[r2SCAN+rVV10] CuMn2As2O8 [P-1]: magnetic moment = 0.85 μB per atom
[HSE] Mg2Cd3HgTe6 [P-4m2], Be substituting for Mg, 1 in 8 (remark: doubtful: it includes the strain energy of another functional's geometry): substitution energy = 1.46 eV
[r²SCAN] Pd3ZnIn2 [P4/mmm], (101) surface, 9.0 Å film: density of states within about 0.2 eV of the Fermi level = 0.392 states/eV per atom
[HISS] triiron aluminide [Fm-3m]: density of states within about 0.4 eV of the Fermi level = 0.457 states/eV per atom, spin polarisation near the Fermi level = -57.64 %, largest spin moment on one atom = 3.095 μB; vs experimental value: ordered moment 1.46 μB (D03, for Fe, Fe1 site)
[r2SCAN+D4+SOC] Zn2Cd4Se3Te3 [P3m1], cadmium-site copper (CuCd) (site 3 of 4), 1 of 12 replaced (remark: doubtful: it includes the strain energy of another functional's geometry): substitution energy = 1.06 eV
[r²SCAN] Pd2LaSbP(100) surface [P4/nmm], 6.7 Å thin film (remark: doubtful): density of states within about 0.2 eV of the Fermi level = 0.420 states/eV per atom
[HSE] TiHg [P4/mmm], (101) surface, 14.4 Å film (remark: doubtful: it includes the strain energy of another functional's geometry): surface energy = 1.30 J/m²
[r²SCAN] ordered In0.25Ga0.75P0.25As0.75(11-20) surface [R3m], 6.1 Å thin film: surface energy = 0.70 J/m²
[GGA-PBEsol] Ga4YSr(100) surface [I-4m2], 6.3 Å thin film: surface energy = 1.09 J/m²
[HSE] ZnBa2(110) surface [I4/mmm], 11.5 Å thin film (remark: doubtful: it includes the strain energy of another functional's geometry): surface energy = 0.37 J/m²
[r²SCAN] Mo3TiC2N2 [P3m1]: lattice constant a = 2.892 Å, lattice constant c = 11.25 Å
[PBEsol+U] Zn2TiO4 [P4322], Mn substituting for Zn (4-fold site), 1 in 8: calculated widest gap near the Fermi level = 2.750 eV, calculated gap between filled and empty levels = 2.750 eV; vs experimental value: undoped Zn2TiO4 (cubic inverse spinel, Fd-3m): optical gap 3.44 eV (direct Tauc plot, phase assigned within multiphase powder, diffuse reflectance Tauc plot)
[r²SCAN] ordered CoPTe0.25Se0.75 [Pc]: hole mass (harmonic mean over directions) = 0.525 m_e, shear modulus (Hill average) = 106.3 GPa, Young's modulus (Hill average) = 251.1 GPa, energy of mixing from CoPSe and CoPTe in the Pbca structure = 20.51 meV/atom, Poisson's ratio (Hill average) = 0.181, longitudinal speed of sound in a polycrystal = 6.457 km/s
[r2SCAN+D3(BJ)] Bi8Se3 [C2/m], P substituting for Se (6-fold site), 1 in 9 (remark: doubtful): substitution energy = 0.97 eV
[HSE] ordered Ta0.5Nb0.5As0.125P0.875 [Cm], neutral vacancy on the niobium sublattice (VNb) (site 4 of 4), 32 atoms per supercell: density of states within about 0.4 eV of the Fermi level = 0.276 states/eV per atom
[rVV10] GaInS2Se [Cmc21]: formation energy = -0.66 eV per atom